DFT results

| formula | case | theory | remark | result |
|---|---|---|---|---|
| Mo at the Σ3 (111)[1-10] symmetric tilt grain boundary in fcc Ir | one solute atom per 0.77 nm² | r²SCAN | not checked against measurements | solute energy at the most stable free-surface site on either side of the fracture, relative to substitutional solution in bulk Ir (negative = segregates) -0.34 eV |
| interfacial Ti in the Ir(111)/Al2O3(0001) coincidence interface (alpha polymorph of Al2O3, Al-terminated) | 1 solute per 0.77 nm², 3:1 surface unit cell match, twist angle 30°, Al2O3 strain -1.1% and -1.1% | r²SCAN | not checked against measurements; an idealized interface, with no sites tried inside the Al2O3; the cell's two interfaces act on each other across the thin layer | E_seg^FS, solute from a bulk substitutional site in Ir to the Ir fracture surface (negative = binding) -0.50 eV |
| W at the coincidence boundary between Ir (111) and TiN (001) | 1 solute per 1.02 nm², 16:11 surface unit cell match, twist angle 4.3°, TiN strain 3.6% and 0.3% | r²SCAN | not checked against measurements; an idealized interface, with no sites tried inside the TiN | ΔE_seg (free surface) for a solute moving from a bulk Ir substitutional site onto the TiN fracture surface, negative if bound 6.34 eV |